Relaxed structures from a DFT study of Al on Pt's site at the 1/2⟨110⟩ 60° dislocation in Pt (Fm-3m)

They can include metastable forms and reference structures, such as a clean host or a free molecule. Learned potentials proposed many of the starting structures, and made any amorphous part.

The defect in the dipole's cell (AlPt629), relaxed in PBEsol with the first 423 atoms held:
630
Lattice="42.2779 0 -0.6929 1.1936 27.1104 0.6847 0 0 8.3149" pbc="T T T"
Pt 40.86 10.074 -0.264
Pt 42.398 12.442 -0.335
Pt 39.259 14.587 -0.259
Pt 14.929 1.365 -0.198
Pt 39.349 7.726 -0.17
Pt 36.134 9.88 -0.16
Pt 37.696 12.225 -0.211
Pt 41.211 3.319 -0.053
Pt 37.839 5.403 -0.083
Pt 34.557 14.402 -0.139
Pt 34.724 0.798 -0.013
Pt 39.685 1.034 0.012
Pt 36.293 3.096 -0.031
Pt 32.961 19.008 -0.016
Pt 28.44 18.987 0.079
Pt 30.981 21.285 0.077
Pt 6.497 8.136 0.16
Pt 23.827 19.183 0.162
Pt 19.104 19.406 0.208
Pt 25.807 21.382 0.175
Pt 20.867 21.591 0.25
Pt 27.601 23.53 0.167
Pt 3.283 10.302 0.276
Pt 32.673 23.462 0.268
Pt 22.611 23.738 0.27
Pt 1.832 7.935 0.397
Pt 3.902 3.552 0.641
Pt 0.425 5.613 0.55
Pt 34.325 25.638 0.584
Pt 2.385 1.282 0.67
Pt 5.384 5.79 0.67
Pt 7.409 1.505 0.841
Pt 36.349 21.351 0.757
Pt 37.831 23.591 0.782
Pt 42.799 23.824 0.782
Pt 39.347 25.862 0.753
Pt 41.306 21.53 0.872
Pt 39.896 19.208 1.022
Pt 40.049 12.33 1.115
Pt 41.607 14.702 1.062
Pt 38.444 16.842 1.143
Pt 12.444 1.446 1.191
Pt 9.064 3.68 1.159
Pt 41.734 7.829 1.162
Pt 38.498 9.97 1.181
Pt 35.341 12.139 1.224
Pt 36.91 14.479 1.191
Pt 14.135 3.605 1.255
Pt 40.266 5.507 1.277
Pt 10.762 5.854 1.346
Pt 36.963 7.631 1.253
Pt 13.284 8.148 1.343
Pt 33.757 16.672 1.294
Pt 35.228 19.006 1.259
Pt 37.2 0.908 1.405
Pt 42.171 1.156 1.377
Pt 38.747 3.204 1.353
Pt 8.763 8.133 1.436
Pt 30.706 18.963 1.42
Pt 2.049 26.11 1.411
Pt 7.009 26.345 1.436
Pt 10.299 10.499 1.458
Pt 11.866 12.784 1.473
Pt 13.451 15.044 1.499
Pt 8.742 15.061 1.545
Pt 15.062 17.283 1.539
Pt 10.327 17.362 1.539
Pt 26.149 19.072 1.509
Pt 7.154 19.589 1.536
Pt 28.346 21.308 1.51
Pt 3.893 21.74 1.505
Pt 8.726 21.892 1.52
Pt 30.121 23.47 1.534
Pt 5.439 24.047 1.453
Pt 5.625 10.413 1.583
Pt 7.17 12.741 1.56
Pt 4.032 14.919 1.631
Pt 5.595 17.263 1.58
Pt 21.477 19.298 1.577
Pt 2.381 19.417 1.591
Pt 16.719 19.502 1.596
Pt 11.931 19.631 1.558
Pt 33.658 21.317 1.557
Pt 23.322 21.483 1.603
Pt 13.566 21.857 1.617
Pt 25.098 23.625 1.606
Pt 10.327 24.161 1.561
Pt 4.186 8.041 1.68
Pt 0.937 10.184 1.742
Pt 2.468 12.557 1.679
Pt 0.869 17.07 1.684
Pt 18.426 21.693 1.653
Pt 20.14 23.853 1.695
Pt 15.229 24.049 1.711
Pt 11.971 26.372 1.709
Pt 16.908 26.219 1.792
Pt 2.878 5.714 1.933
Pt 1.406 3.435 2.005
Pt 35.275 23.471 2.022
Pt 4.893 1.414 2.082
Pt 36.84 25.73 2.113
Pt 41.839 25.987 2.124
Pt 6.46 3.672 2.175
Pt 40.326 23.708 2.189
Pt 42.273 19.314 2.337
Pt 38.853 21.428 2.261
Pt 42.398 12.442 2.437
Pt 40.791 16.959 2.449
Pt 9.943 1.492 2.474
Pt 40.859 10.074 2.507
Pt 39.259 14.587 2.513
Pt 37.541 19.102 2.509
Pt 14.929 1.365 2.573
Pt 8.079 5.824 2.644
Pt 39.349 7.726 2.602
Pt 36.134 9.88 2.612
Pt 37.696 12.225 2.561
Pt 34.557 14.402 2.632
Pt 36.102 16.73 2.608
Pt 36.293 3.096 2.741
Pt 41.211 3.319 2.719
Pt 11.615 3.668 2.662
Pt 37.839 5.403 2.688
Pt 13.394 5.828 2.683
Pt 34.724 0.798 2.759
Pt 39.685 1.034 2.783
Pt 11.017 8.177 2.773
Pt 12.629 10.482 2.798
Pt 14.214 12.732 2.826
Pt 32.961 19.008 2.756
Pt 30.98 21.285 2.848
Pt 2.986 23.939 2.84
Pt 4.534 26.236 2.789
Pt 6.497 8.136 2.932
Pt 7.97 10.47 2.898
Pt 9.519 12.784 2.899
Pt 15.803 14.967 2.87
Pt 11.096 15.078 2.904
Pt 17.423 17.193 2.923
Pt 7.96 17.331 2.938
Pt 12.695 17.344 2.923
Pt 28.44 18.987 2.851
Pt 23.827 19.183 2.934
Pt 4.767 19.512 2.939
Pt 9.541 19.634 2.925
Pt 25.807 21.382 2.947
Pt 1.466 21.637 2.916
Pt 6.312 21.83 2.886
Pt 11.142 21.902 2.95
Pt 27.601 23.53 2.939
Pt 7.883 24.131 2.87
Pt 9.486 26.403 2.935
Pt 3.283 10.302 3.048
Pt 4.817 12.664 3.001
Pt 6.387 15.004 2.968
Pt 3.231 17.173 3.01
Pt 19.104 19.406 2.98
Pt 14.325 19.58 2.967
Pt 20.867 21.591 3.021
Pt 15.994 21.783 3.035
Pt 32.672 23.462 3.04
Pt 22.611 23.738 3.042
Pt 12.779 24.121 3.044
Pt 1.679 14.814 3.077
Pt 17.681 23.958 3.103
Pt 1.832 7.935 3.169
Pt 14.443 26.308 3.173
Pt 0.425 5.613 3.322
Pt 2.385 1.282 3.441
Pt 3.902 3.552 3.412
Pt 5.385 5.79 3.442
Pt 34.325 25.638 3.356
Pt 36.348 21.351 3.529
Pt 39.347 25.862 3.524
Pt 7.409 1.505 3.613
Pt 41.306 21.53 3.643
Pt 37.831 23.591 3.554
Pt 42.799 23.824 3.553
Pt 41.607 14.702 3.833
Pt 39.896 19.208 3.794
Pt 9.064 3.68 3.931
Pt 41.734 7.829 3.933
Pt 40.049 12.33 3.886
Pt 38.444 16.842 3.915
Pt 12.444 1.446 3.963
Pt 14.135 3.605 4.027
Pt 40.266 5.507 4.048
Pt 36.963 7.631 4.025
Pt 38.498 9.97 3.953
Pt 35.341 12.139 3.996
Pt 36.91 14.479 3.962
Pt 35.228 19.006 4.031
Pt 42.171 1.156 4.149
Pt 38.747 3.204 4.125
Pt 10.763 5.854 4.118
Pt 13.284 8.148 4.114
Pt 33.757 16.672 4.065
Pt 37.2 0.908 4.177
Pt 8.763 8.133 4.208
Pt 10.299 10.499 4.23
Pt 11.866 12.784 4.245
Pt 30.706 18.963 4.192
Pt 5.439 24.047 4.225
Pt 2.049 26.11 4.182
Pt 7.009 26.345 4.208
Pt 7.17 12.741 4.331
Pt 13.451 15.044 4.271
Pt 8.742 15.061 4.316
Pt 15.062 17.283 4.311
Pt 10.327 17.362 4.311
Pt 26.149 19.072 4.281
Pt 21.477 19.298 4.349
Pt 7.153 19.589 4.308
Pt 11.931 19.631 4.33
Pt 28.345 21.308 4.282
Pt 33.657 21.317 4.329
Pt 3.893 21.74 4.277
Pt 8.726 21.892 4.292
Pt 30.12 23.47 4.306
Pt 10.327 24.161 4.332
Pt 5.625 10.413 4.355
Pt 2.468 12.557 4.45
Pt 4.032 14.919 4.403
Pt 5.595 17.263 4.352
Pt 2.381 19.417 4.362
Pt 16.719 19.502 4.367
Pt 23.322 21.483 4.375
Pt 18.426 21.693 4.425
Pt 13.566 21.857 4.389
Pt 25.097 23.625 4.377
Pt 4.186 8.041 4.452
Pt 0.937 10.184 4.514
Pt 0.869 17.07 4.456
Pt 20.14 23.853 4.467
Pt 15.229 24.049 4.482
Pt 11.971 26.372 4.48
Pt 16.908 26.219 4.564
Pt 2.878 5.714 4.705
Pt 1.406 3.435 4.777
Pt 35.275 23.471 4.794
Pt 4.894 1.414 4.854
Pt 6.46 3.672 4.947
Pt 36.84 25.729 4.884
Pt 41.839 25.987 4.895
Pt 38.853 21.428 5.033
Pt 40.325 23.708 4.96
Pt 42.273 19.314 5.109
Pt 9.943 1.492 5.246
Pt 42.398 12.442 5.208
Pt 40.791 16.959 5.22
Pt 14.929 1.365 5.345
Pt 40.859 10.074 5.279
Pt 37.696 12.225 5.332
Pt 39.259 14.587 5.284
Pt 37.541 19.102 5.281
Pt 11.615 3.668 5.433
Pt 8.079 5.824 5.416
Pt 39.349 7.726 5.373
Pt 36.134 9.88 5.384
Pt 34.557 14.402 5.404
Pt 36.102 16.73 5.38
Pt 34.724 0.798 5.53
Pt 36.293 3.096 5.513
Pt 41.211 3.319 5.491
Pt 37.839 5.403 5.46
Pt 13.394 5.828 5.455
Pt 11.017 8.177 5.545
Pt 32.961 19.008 5.528
Pt 39.685 1.034 5.555
Pt 12.629 10.482 5.569
Pt 14.214 12.732 5.597
Pt 15.803 14.967 5.641
Pt 28.44 18.987 5.622
Pt 30.98 21.285 5.62
Pt 2.986 23.939 5.612
Pt 7.883 24.131 5.642
Pt 4.534 26.236 5.56
Pt 6.497 8.136 5.703
Pt 7.97 10.47 5.67
Pt 9.519 12.784 5.67
Pt 6.387 15.004 5.739
Pt 11.096 15.078 5.675
Pt 17.423 17.193 5.695
Pt 7.96 17.331 5.71
Pt 12.695 17.344 5.695
Pt 23.827 19.183 5.705
Pt 4.767 19.512 5.711
Pt 9.541 19.634 5.697
Pt 14.325 19.58 5.739
Pt 25.806 21.382 5.718
Pt 1.465 21.637 5.688
Pt 6.312 21.83 5.658
Pt 11.142 21.902 5.722
Pt 27.6 23.529 5.711
Pt 9.486 26.403 5.706
Pt 3.283 10.302 5.819
Pt 4.817 12.664 5.772
Pt 1.679 14.814 5.848
Pt 3.231 17.173 5.782
Pt 19.104 19.406 5.751
Pt 20.867 21.591 5.793
Pt 15.994 21.783 5.807
Pt 32.672 23.462 5.812
Pt 22.61 23.738 5.813
Pt 12.779 24.121 5.815
Pt 1.832 7.935 5.94
Pt 17.68 23.958 5.875
Pt 14.443 26.308 5.944
Pt 0.425 5.613 6.093
Pt 34.325 25.638 6.127
Pt 2.385 1.282 6.213
Pt 3.902 3.552 6.184
Pt 5.385 5.79 6.213
Pt 36.348 21.351 6.3
Pt 37.831 23.591 6.326
Pt 42.799 23.824 6.325
Pt 39.347 25.862 6.296
Pt 7.409 1.505 6.384
Pt 41.306 21.53 6.415
Pt 41.607 14.702 6.605
Pt 39.896 19.208 6.565
Pt 12.444 1.446 6.735
Pt 9.064 3.68 6.702
Pt 41.734 7.829 6.705
Pt 38.498 9.97 6.725
Pt 40.049 12.33 6.658
Pt 36.91 14.479 6.734
Pt 38.444 16.842 6.686
Pt 14.135 3.605 6.798
Pt 40.266 5.507 6.82
Pt 36.963 7.631 6.797
Pt 35.341 12.139 6.768
Pt 33.757 16.672 6.837
Pt 35.228 19.006 6.802
Pt 37.2 0.908 6.948
Pt 42.171 1.156 6.921
Pt 38.747 3.204 6.897
Pt 10.762 5.854 6.889
Pt 13.284 8.148 6.886
Pt 8.763 8.133 6.98
Pt 10.299 10.499 7.002
Pt 11.866 12.784 7.017
Pt 13.451 15.044 7.042
Pt 30.706 18.962 6.963
Pt 3.893 21.74 7.048
Pt 5.439 24.047 6.996
Pt 2.049 26.11 6.954
Pt 7.009 26.345 6.979
Pt 5.625 10.413 7.126
Pt 7.17 12.741 7.103
Pt 8.742 15.061 7.088
Pt 5.595 17.263 7.123
Pt 15.062 17.283 7.083
Pt 10.327 17.362 7.083
Pt 26.149 19.072 7.053
Pt 21.477 19.298 7.12
Pt 2.381 19.417 7.134
Pt 16.719 19.502 7.139
Pt 7.153 19.589 7.08
Pt 11.931 19.631 7.101
Pt 28.345 21.308 7.054
Pt 33.657 21.317 7.101
Pt 23.322 21.483 7.147
Pt 8.726 21.892 7.063
Pt 30.12 23.47 7.078
Pt 25.097 23.625 7.149
Pt 10.327 24.161 7.104
Pt 4.186 8.041 7.224
Pt 2.468 12.557 7.222
Pt 4.032 14.919 7.174
Pt 0.869 17.07 7.227
Pt 18.426 21.693 7.196
Pt 13.566 21.857 7.16
Pt 20.14 23.853 7.239
Pt 0.937 10.184 7.286
Pt 15.229 24.049 7.254
Pt 16.908 26.219 7.336
Pt 11.971 26.372 7.252
Pt 1.406 3.435 7.549
Pt 2.878 5.714 7.477
Pt 4.893 1.414 7.625
Pt 35.275 23.471 7.566
Pt 6.46 3.672 7.718
Pt 40.325 23.708 7.732
Pt 36.84 25.729 7.656
Pt 41.839 25.987 7.667
Pt 38.853 21.428 7.804
Pt 42.273 19.314 7.88
Pt 9.943 1.492 8.018
Pt 40.791 16.959 7.992
Pt 37.541 19.102 8.053
Pt 11.615 3.668 8.205
Pt 8.079 5.824 8.187
Pt 13.393 5.828 8.227
Pt 36.102 16.73 8.152
Pt 11.017 8.177 8.317
Pt 12.629 10.482 8.341
Pt 4.533 26.236 8.332
Pt 7.97 10.47 8.442
Pt 14.214 12.732 8.369
Pt 9.519 12.784 8.442
Pt 15.803 14.967 8.413
Pt 11.096 15.078 8.447
Pt 6.312 21.83 8.429
Pt 2.986 23.939 8.384
Pt 7.883 24.131 8.414
Pt 4.817 12.664 8.544
Pt 6.387 15.004 8.511
Pt 17.423 17.193 8.467
Pt 7.96 17.331 8.482
Pt 12.695 17.344 8.467
Pt 4.767 19.512 8.483
Pt 9.541 19.634 8.468
Pt 14.325 19.58 8.511
Pt 1.465 21.637 8.46
Pt 11.142 21.902 8.493
Pt 9.485 26.403 8.478
Pt 1.679 14.814 8.62
Pt 3.231 17.173 8.554
Pt 15.994 21.783 8.578
Pt 17.68 23.958 8.647
Pt 12.779 24.121 8.587
Pt 14.443 26.308 8.716
Pt 24.829 0.916 -0.368
Pt 29.761 0.768 -0.283
Pt 19.888 1.142 -0.292
Pt 26.506 3.084 -0.289
Pt 28.15 5.293 -0.188
Pt 23.308 5.445 -0.226
Pt 31.4 2.982 -0.138
Pt 33.004 5.25 -0.096
Pt 29.804 7.509 -0.138
Pt 25.009 7.637 -0.125
Pt 34.578 7.553 -0.113
Pt 31.401 9.777 -0.116
Pt 26.667 9.854 -0.121
Pt 28.277 12.092 -0.077
Pt 32.985 12.08 -0.123
Pt 23.576 12.275 -0.051
Pt 29.861 14.354 -0.052
Pt 25.168 14.493 0.011
Pt 31.428 16.641 -0.038
Pt 20.491 14.741 0.061
Pt 26.767 16.724 0.053
Pt 22.111 16.964 0.121
Pt 29.292 25.689 0.233
Pt 24.327 25.876 0.279
Pt 19.376 26.112 0.375
Pt 27.289 0.829 1.025
Pt 22.362 1.025 1.048
Pt 17.408 1.26 1.143
Pt 24.057 3.189 1.098
Pt 28.946 3.021 1.151
Pt 19.13 3.398 1.153
Pt 30.585 5.241 1.244
Pt 25.728 5.38 1.183
Pt 20.887 5.551 1.178
Pt 15.934 5.751 1.247
Pt 27.369 7.558 1.247
Pt 22.652 7.73 1.232
Pt 32.246 0.741 1.261
Pt 33.846 3.011 1.325
Pt 35.419 5.311 1.309
Pt 32.187 7.507 1.272
Pt 17.9 7.949 1.264
Pt 29.022 9.787 1.272
Pt 33.767 9.81 1.256
Pt 24.313 9.9 1.287
Pt 19.616 10.167 1.299
Pt 25.923 12.144 1.323
Pt 30.63 12.06 1.29
Pt 32.209 14.356 1.293
Pt 14.958 10.407 1.368
Pt 21.239 12.39 1.357
Pt 16.559 12.636 1.41
Pt 27.512 14.397 1.367
Pt 22.83 14.61 1.424
Pt 29.096 16.656 1.395
Pt 18.15 14.86 1.467
Pt 24.441 16.834 1.477
Pt 19.772 17.083 1.527
Pt 26.805 25.771 1.622
Pt 31.792 25.648 1.723
Pt 21.85 25.993 1.715
Pt 24.827 0.924 2.405
Pt 29.76 0.768 2.487
Pt 19.881 1.136 2.479
Pt 26.498 3.103 2.49
Pt 21.592 3.276 2.501
Pt 23.336 5.473 2.548
Pt 31.398 2.983 2.634
Pt 16.642 3.509 2.587
Pt 28.164 5.28 2.58
Pt 18.426 5.653 2.591
Pt 29.784 7.507 2.637
Al 25.012 7.637 2.604
Pt 20.266 7.839 2.619
Pt 32.984 12.079 2.648
Pt 33.003 5.25 2.675
Pt 34.576 7.552 2.657
Pt 15.576 8.06 2.684
Pt 26.645 9.812 2.653
Pt 31.394 9.775 2.655
Pt 21.951 10.05 2.667
Pt 17.286 10.294 2.717
Pt 28.28 12.095 2.694
Pt 23.58 12.253 2.722
Pt 29.864 14.36 2.719
Pt 31.428 16.642 2.734
Pt 18.901 12.515 2.769
Pt 25.169 14.481 2.781
Pt 20.491 14.738 2.832
Pt 26.767 16.721 2.824
Pt 22.111 16.96 2.891
Pt 29.29 25.691 3.004
Pt 24.327 25.877 3.05
Pt 19.375 26.112 3.147
Pt 27.289 0.83 3.793
Pt 22.361 1.024 3.82
Pt 17.408 1.26 3.916
Pt 28.948 3.02 3.927
Pt 24.055 3.19 3.868
Pt 19.129 3.397 3.924
Pt 25.724 5.389 3.919
Pt 20.885 5.55 3.946
Pt 32.246 0.741 4.032
Pt 30.584 5.242 4.02
Pt 15.933 5.751 4.017
Pt 32.188 7.507 4.04
Pt 27.377 7.555 3.985
Pt 22.659 7.728 3.969
Pt 17.9 7.949 4.031
Pt 29.022 9.787 4.04
Pt 33.767 9.81 4.026
Pt 24.31 9.914 4.027
Pt 33.846 3.011 4.096
Pt 35.419 5.312 4.08
Pt 19.616 10.168 4.076
Pt 14.958 10.407 4.14
Pt 25.923 12.148 4.091
Pt 30.63 12.06 4.061
Pt 21.24 12.39 4.132
Pt 27.512 14.397 4.138
Pt 32.209 14.357 4.065
Pt 16.56 12.637 4.181
Pt 22.83 14.612 4.192
Pt 18.15 14.861 4.238
Pt 29.096 16.655 4.167
Pt 24.441 16.835 4.246
Pt 19.772 17.084 4.297
Pt 26.804 25.771 4.392
Pt 31.792 25.649 4.494
Pt 21.849 25.993 4.487
Pt 24.828 0.917 5.175
Pt 29.762 0.767 5.258
Pt 19.888 1.141 5.25
Pt 26.507 3.083 5.265
Pt 21.597 3.282 5.273
Pt 28.15 5.293 5.35
Pt 23.306 5.443 5.322
Pt 25.011 7.634 5.329
Pt 31.401 2.983 5.407
Pt 16.641 3.509 5.359
Pt 33.004 5.25 5.446
Pt 18.415 5.652 5.362
Pt 29.804 7.509 5.415
Pt 34.578 7.553 5.428
Pt 20.247 7.837 5.395
Pt 31.402 9.777 5.425
Pt 26.665 9.852 5.426
Pt 21.964 10.043 5.435
Pt 32.985 12.08 5.419
Pt 15.574 8.06 5.455
Pt 17.285 10.294 5.489
Pt 28.276 12.091 5.465
Pt 23.577 12.276 5.5
Pt 18.9 12.518 5.541
Pt 29.861 14.353 5.49
Pt 31.427 16.641 5.506
Pt 25.168 14.495 5.553
Pt 20.491 14.741 5.603
Pt 26.767 16.724 5.595
Pt 22.111 16.964 5.662
Pt 29.291 25.689 5.774
Pt 24.326 25.876 5.822
Pt 19.376 26.112 5.919
Pt 27.297 0.817 6.566
Pt 22.362 1.023 6.591
Pt 24.059 3.177 6.64
Pt 17.41 1.26 6.687
Pt 28.949 3.023 6.696
Pt 19.126 3.397 6.696
Pt 25.728 5.367 6.71
Pt 20.866 5.548 6.72
Pt 32.246 0.74 6.804
Pt 30.584 5.24 6.789
Pt 15.926 5.75 6.79
Pt 32.202 7.508 6.813
Pt 27.39 7.565 6.773
Pt 22.637 7.726 6.759
Pt 17.887 7.948 6.804
Pt 29.035 9.791 6.813
Pt 33.77 9.813 6.799
Pt 24.311 9.931 6.812
Pt 19.618 10.17 6.845
Pt 30.631 12.061 6.833
Pt 32.208 14.356 6.837
Pt 33.847 3.012 6.868
Pt 35.419 5.312 6.852
Pt 14.958 10.407 6.912
Pt 25.921 12.167 6.865
Pt 21.239 12.393 6.902
Pt 27.512 14.402 6.91
Pt 29.096 16.654 6.939
Pt 16.559 12.637 6.953
Pt 22.827 14.626 6.966
Pt 18.15 14.861 7.01
Pt 24.442 16.842 7.02
Pt 19.772 17.084 7.07
Pt 26.804 25.768 7.164
Pt 31.792 25.649 7.266
Pt 21.849 25.994 7.259
Pt 21.598 3.283 8.044
Pt 16.641 3.509 8.131
Pt 18.416 5.652 8.136
Pt 20.245 7.836 8.156
Pt 15.574 8.06 8.228
Pt 21.964 10.042 8.212
Pt 17.285 10.293 8.26
Pt 18.9 12.517 8.311

The defect in the perfect supercell (AlPt242), relaxed in PBEsol with the first 39 atoms held:
243
Lattice="21.6026 0 1.3858 12.0015 20.3671 1.3858 0 0 8.3149" pbc="T T T"
Pt 7.201 6.789 1.386
Pt 8.801 9.052 1.386
Pt 8.001 4.526 2.772
Pt 9.601 6.789 2.772
Pt 6.401 9.052 2.772
Pt 11.201 9.052 2.772
Pt 17.602 11.315 2.772
Pt 22.403 11.315 2.772
Pt 19.202 13.578 2.772
Pt 20.803 15.841 2.772
Pt 7.201 6.789 4.157
Pt 8.801 9.052 4.157
Pt 20.002 11.315 4.157
Pt 24.803 11.315 4.157
Pt 21.603 13.578 4.157
Pt 8.001 4.526 5.543
Pt 9.601 6.789 5.543
Pt 6.401 9.052 5.543
Pt 11.201 9.052 5.543
Pt 17.602 11.315 5.543
Pt 22.403 11.315 5.543
Pt 19.202 13.578 5.543
Pt 20.803 15.841 5.543
Pt 7.201 6.789 6.929
Pt 8.801 9.052 6.929
Pt 20.002 11.315 6.929
Pt 24.803 11.315 6.929
Pt 21.603 13.578 6.929
Pt 8.001 4.526 8.315
Pt 9.601 6.789 8.315
Pt 6.401 9.052 8.315
Pt 11.201 9.052 8.315
Pt 17.602 11.315 8.315
Pt 22.403 11.315 8.315
Pt 19.202 13.578 8.315
Pt 20.803 15.841 8.315
Pt 20.002 11.315 9.701
Pt 24.803 11.315 9.701
Pt 21.603 13.578 9.701
Pt 2.406 -0.001 1.392
Pt 7.205 0.001 1.386
Pt 12.004 0 1.384
Pt 16.835 0.001 1.371
Pt 18.411 2.232 1.369
Pt 3.999 2.261 1.386
Pt 8.802 2.265 1.386
Pt 13.605 2.26 1.388
Pt 5.599 4.524 1.385
Pt 10.403 4.526 1.386
Pt 15.206 4.525 1.388
Pt 12.002 6.788 1.386
Pt 16.803 6.788 1.385
Pt 13.601 9.053 1.386
Pt 10.401 11.318 1.386
Pt 15.203 11.315 1.386
Pt 12.001 13.58 1.386
Pt 13.598 15.843 1.39
Pt 19.204 -0.001 2.728
Pt 4.814 0 2.773
Pt 9.601 0 2.772
Pt 14.397 0.001 2.777
Pt 1.601 2.258 2.773
Pt 6.403 2.265 2.772
Pt 11.203 2.263 2.772
Pt 16.015 2.254 2.769
Pt 20.802 2.262 2.775
Pt 3.199 4.524 2.772
Pt 12.805 4.524 2.772
Pt 17.601 4.53 2.776
Pt 22.401 4.524 2.772
Pt 4.8 6.788 2.772
Pt 14.402 6.789 2.771
Pt 19.202 6.787 2.771
Pt 24.002 6.787 2.771
Pt 20.802 9.05 2.771
Pt 16.001 9.055 2.771
Pt 25.603 9.051 2.772
Pt 8.001 11.317 2.772
Pt 12.802 11.313 2.772
Pt 27.204 11.315 2.772
Pt 9.602 13.58 2.773
Pt 14.401 13.579 2.772
Pt 24.003 13.579 2.772
Pt 28.805 13.582 2.772
Pt 11.204 15.836 2.779
Pt 15.999 15.843 2.774
Pt 25.608 15.845 2.772
Pt 30.407 15.858 2.772
Pt 12.789 18.113 2.772
Pt 17.603 18.105 2.772
Pt 22.406 18.105 2.772
Pt 27.22 18.112 2.771
Pt 31.997 18.134 2.758
Pt 2.405 -0.001 4.154
Pt 7.202 0 4.159
Pt 11.988 0 4.158
Pt 21.588 0.004 4.159
Pt 3.998 2.26 4.159
Pt 8.802 2.264 4.158
Pt 13.605 2.261 4.158
Pt 18.411 2.252 4.157
Pt 5.598 4.524 4.158
Pt 10.403 4.525 4.158
Pt 15.205 4.522 4.157
Pt 19.998 4.526 4.158
Pt 12.002 6.787 4.157
Pt 16.798 6.801 4.158
Pt 21.602 6.787 4.158
Pt 13.602 9.05 4.158
Pt 18.404 9.054 4.157
Pt 23.202 9.051 4.158
Pt 10.4 11.313 4.159
Pt 15.201 11.317 4.158
Pt 12.006 13.566 4.159
Pt 16.801 13.58 4.158
Pt 26.404 13.58 4.157
Pt 13.598 15.845 4.16
Pt 18.401 15.842 4.158
Pt 23.206 15.842 4.158
Pt 28.006 15.844 4.158
Pt 15.199 18.106 4.159
Pt 20.002 18.103 4.158
Pt 24.805 18.107 4.158
Pt 29.605 18.104 4.16
Pt 4.798 -0.001 5.547
Pt 9.597 -0.001 5.545
Pt 14.396 0.001 5.54
Pt 1.583 2.255 5.546
Pt 6.397 2.262 5.545
Pt 11.2 2.262 5.545
Pt 16.014 2.254 5.546
Pt 20.801 2.263 5.543
Pt 3.196 4.522 5.544
Pt 12.804 4.524 5.543
Pt 17.6 4.531 5.539
Pt 22.4 4.524 5.545
Pt 4.801 6.787 5.543
Pt 14.402 6.788 5.544
Pt 19.201 6.787 5.544
Pt 24.002 6.787 5.545
Pt 20.802 9.05 5.544
Pt 16.001 9.054 5.544
Pt 25.603 9.051 5.543
Pt 8.001 11.317 5.544
Pt 12.802 11.312 5.545
Pt 27.203 11.316 5.543
Pt 9.602 13.58 5.546
Pt 14.401 13.578 5.545
Pt 24.004 13.579 5.543
Pt 28.805 13.579 5.544
Pt 11.203 15.836 5.541
Pt 15.998 15.843 5.544
Pt 25.604 15.843 5.544
Pt 30.408 15.841 5.545
Pt 12.789 18.113 5.548
Pt 17.601 18.104 5.545
Pt 22.4 18.102 5.544
Pt 27.203 18.108 5.544
Pt 31.995 18.115 5.546
Pt 28.818 20.363 5.545
Pt 19.201 0 5.59
Pt 7.2 -0.001 6.93
Pt 12.003 0 6.932
Pt 16.834 0.002 6.947
Pt 21.57 -0.002 6.947
Pt 18.409 2.233 6.946
Pt 3.989 2.258 6.93
Pt 8.799 2.264 6.93
Pt 13.603 2.26 6.928
Pt 5.597 4.524 6.929
Pt 10.403 4.525 6.93
Pt 15.205 4.524 6.927
Pt 19.999 4.509 6.932
Pt 12.002 6.788 6.929
Pt 16.803 6.787 6.931
Pt 21.601 6.785 6.93
Pt 18.403 9.049 6.93
Pt 13.6 9.052 6.93
Pt 23.202 9.052 6.929
Pt 10.401 11.318 6.931
Pt 15.203 11.314 6.93
Pt 12 13.579 6.932
Pt 16.801 13.579 6.93
Pt 26.404 13.579 6.93
Pt 13.597 15.842 6.929
Pt 18.4 15.841 6.93
Pt 23.205 15.842 6.93
Pt 28.005 15.843 6.931
Pt 15.198 18.107 6.928
Pt 20.001 18.102 6.93
Pt 24.805 18.106 6.931
Pt 29.604 18.105 6.928
Pt 4.799 0 8.314
Pt 9.602 0 8.315
Pt 14.419 0.003 8.316
Al 19.202 0 8.317
Pt 20.774 2.224 8.316
Pt 1.584 2.255 8.314
Pt 6.398 2.262 8.315
Pt 11.202 2.263 8.316
Pt 16 2.264 8.315
Pt 3.197 4.523 8.315
Pt 12.807 4.523 8.315
Pt 17.605 4.51 8.315
Pt 22.404 4.528 8.316
Pt 4.801 6.787 8.316
Pt 14.402 6.788 8.315
Pt 19.203 6.777 8.315
Pt 24.006 6.793 8.315
Pt 20.802 9.049 8.315
Pt 16.002 9.051 8.315
Pt 25.603 9.051 8.315
Pt 8.002 11.318 8.315
Pt 12.801 11.316 8.316
Pt 27.203 11.313 8.315
Pt 9.601 13.59 8.316
Pt 14.401 13.578 8.316
Pt 24.003 13.579 8.315
Pt 28.804 13.582 8.316
Pt 15.997 15.844 8.316
Pt 25.607 15.844 8.316
Pt 11.198 15.857 8.317
Pt 30.406 15.858 8.319
Pt 12.804 18.103 8.317
Pt 17.601 18.104 8.316
Pt 22.406 18.105 8.316
Pt 27.219 18.112 8.318
Pt 31.995 18.135 8.334
Pt 14.385 20.364 8.316
Pt 21.57 -0.002 9.686
Pt 20 4.508 9.699
Pt 21.602 6.785 9.701
Pt 18.403 9.049 9.7
Pt 23.203 9.053 9.701
Pt 16.801 13.579 9.701
Pt 26.4 13.573 9.701
Pt 18.401 15.841 9.701
Pt 23.207 15.843 9.701
Pt 28.003 15.839 9.702
Pt 15.2 18.106 9.704
Pt 20.004 18.103 9.701
Pt 24.815 18.109 9.701
Pt 29.632 18.143 9.702
